Simulation summary

We ran rev-vdW-DF2 on a two-dimensional crystal of YFBr2 [Immm] (2-layer slab) and found that its IP is 7.6 eV.

Measurements on GaP (F-43m) find an ionisation energy of 6.05 eV. We ran HSE06 on the GaP(001) surface [P42/mnm] (film thickness 7.7 Å) and found that its IP is 6.0 eV.